Formula & Case & Theory & Remark & Mean effective coordination number (ECoN) of Ba & Average bond length d$_{avg}$ at the Ba site [Å] & Average net Bader charge per Ba atom [e] & Minimum distance r$_{min}$ from Ba to the O vacancy site [Å] & Average change in bond vectors far from the dopants [Å] \\
\hline
slab model of the monoclinic Hf$_{0.5}$Zr$_{0.5}$O$_2$ (001) surface (P21/c, free-standing, 6 cation layers) & Hf–Zr plane-alternated film, 2×1 periodicity, bare, 1 Ba_Hf and 1 V_O per cell of area 53 Å², dopants in the second cation layer on the lower-vacuum-level side of the undoped film & r²SCAN+rVV10 & not checked against measurements & 7.6 & 2.653 & 1.56 & 1.50 & 0.03 \\